Calculated properties

crystal, space group, case, functional, remark, Ru-Al bond length (most elongated bond of this type) under a tensile strain of 15% [Å], Ru-Al bond length (most elongated bond of this type) under a tensile strain of 17.5% [Å], Ru-Al bond length (most elongated bond of this type) under a tensile strain of 20% [Å], Ru-Al bond length (most elongated bond of this type) under a tensile strain of 22.5% [Å], Ru-Al bond length (most elongated bond of this type) under a tensile strain of 25% [Å], Ru-Al bond length (most elongated bond of this type) under a tensile strain of 27.5% [Å]
cubic ruthenium aluminide, "Pm-3m, No. 221", "stretched along [111] with all other stress components relaxed to a constant 4 GPa hydrostatic pressure, stress and strain in excess of their hydrostatic values", r²SCAN, "run without spin, though a magnetic state lies lower at the highest stress; past the first instability in r2SCAN", 2.952, 3.016, 3.080, 3.144, 3.208, 3.272